formula	system	functional	remark	Al-C bond length in the transition state (breaking bond) [Å]	rigid-slab imaginary frequency at the first-order saddle point, given as a positive number [cm-1]	transition-state net Bader charge of the adsorbate [e]	ZPE correction to Ea,fwd [eV]
surface Al(C₂H₅)₃ splitting into Al(C₂H₅)₂ and C₂H₅, all adsorbed, on Al/Co-terminated CoAl(110) precovered with 4.4 C₂H₅ per nm²	0.91 nm² cell	rev-vdW-DF2	the layer rearranges into a higher form than its reference, and a lower one may exist; getting through the layer probably has a higher barrier	2.16	89	0.04	0.01
reaction Al(MeCp)Cl* → AlCl* + (MeCp)* on Al-terminated D023-ZrAl3(110)	-	rev-vdW-DF2	-	2.51	46	-0.85	-0.03
the reaction Al(C2H5)(EtCp)* → Al(C2H5)* + (EtCp)* on Al/Ru-terminated RuAl(110)	-	rev-vdW-DF2	-	2.69	104	0.17	0.00